DFT results

near-interfacial Si-site C in the Al2O3/4H-SiC(0001) system, Al2O3/4H-SiC(0001) (Si-face), interface 1, depth 1.0 Å in the 4H-SiC, coordinated by 3 C + 1 O by hybrid DFT (HSE06) (remark: one site in one model; a metastable level; includes a wider rearrangement of the stack; not converged with the cell's size; an unsure charge correction; this method missed its lab check) -> Et − Ev (-1/-2), 4H-SiC 1.53 eV, -1/-2 defect level measured down from the conduction-band bottom of 4H-SiC 1.60 eV, -1/-2 CTL referenced to the VBM of amorphous Al2O3 3.13 eV, (-1/-2) charge transition level below the CBM of amorphous Al2O3 2.31 eV